Computed values

GeHfN8Sn4 (space group #6)
functional: HSE06
remark: doubtful: it includes the strain energy of another functional's geometry
alloy formation enthalpy from the P21/m parent compounds GeSn2N4 and HfSn2N4: 31.04 meV atom⁻¹